Simulation summary

According to HSE06 (partly with r2SCAN force constants) + T-matrix and Boltzmann transport, Si on O's site in bixbyite In2O3 (Ia-3) (charge +4, Si relaxed off the site, like an interstitial beside a vacancy, no free-carrier scattering) (remark: the same calculation in r2SCAN missed its lab check on dopants that give free carriers; the defect's scattering is probably a little low; rough, as it's largely extrapolated to long waves) has a lattice part of the thermal conductivity at 300 K with 1 × 10²¹ defects per cm³ of 2.98 W/(m K).